DFT results

## N solute at a Σ17 [001](410) symmetric tilt GB in fcc Cu, most favorable segregation site, 1 solute per 0.79 nm²
r2SCAN results
shortest N-Cu distance from the solute: 1.92 Å
Bader charge of the N solute: -1.26 e
Voronoi volume of the N solute: 8.0 Å³